With PBEsol on HSE06 geometries, we obtain for a complex of the hydrogen interstitial and substitutional germanium on the aluminum site (H_i–Ge_Al) in aluminum nitride (charge -1, spin 1/2, about Cs symmetry, nucleus: Al with 4 N at 1.87 to 1.90 Å, 6.23 Å from the atom with the most spin, mean of 2 alike) (remark: this charge is never the stable one; rough, as it's sensitive to the k-mesh; the isotropic part lacks core polarization) a ²⁷Al Fermi contact coupling A_iso of 12.0 MHz and a b(²⁷Al) = (A_∥ − A_iso)/2 of 0.13 MHz.
Calculations on interstitial Pt in α-Al2O3 (R-3c) (charge -1, spin 1/2, about C1 symmetry, nucleus: Al with 5 O at 1.79 to 2.07 Å, 2.31 Å from the atom with the most spin) with PBEsol on HSE06 geometries (remark: this charge is never the stable one; the isotropic part lacks core polarization) yield a ²⁷Al Fermi contact coupling A_iso of 97.2 MHz and a b(²⁷Al) = (A_∥ − A_iso)/2 of 4.64 MHz.